Calculated properties

missing O atom near the interface of amorphous SiO2 with amorphous InGaZnO4, z = 6.3 Å into amorphous InGaZnO4, with z = 0 at interface 2; HISS (remark: one site in one model; shallow levels aren't counted; a lower structure may be missing); thermodynamically stable charge state for all Fermi levels in the gap of amorphous InGaZnO4: 2 e